Task: estimate the r2SCAN ΔSCF on r2SCAN+rVV10 geometries result for a surface Hf atom (bonded to 4 O, and to O of the adsorbate; 0.8 Å below the adsorbate-free surface's top heavy atom) beside intact adsorbed CO on clean monoclinic HfO2(001) surface (at a coverage of 0.95/nm²) (remark: its lab check passed, but had no case like this; the surface is metastable, as it has a lower form; its calibration, in a metal, may not carry over; a bond of the surface opens; less sure for a transition metal in a compound).
Answer: Hf 4f7/2 core-level binding energy (CLBE, from the surface's pre-adsorption vacuum level, aligned to one measured peak) 22.19 eV

Task: estimate the r2SCAN ΔSCF on r2SCAN+rVV10 geometries result for a Hf atom (bonded to 4 F, and to F of the surface) of intact adsorbed HfF4 on (0001)-oriented β-Si3N4 with 6.0 F per nm² and 6.0 NH per nm² (at a coverage of 0.67/nm²) (remark: its lab check passed, but had no case like this; its calibration, in a metal, may not carry over; less sure for a transition metal in a compound).
Answer: Hf 4f7/2 core-level binding energy (CLBE, from the surface's pre-adsorption vacuum level, aligned to one measured peak) 23.79 eV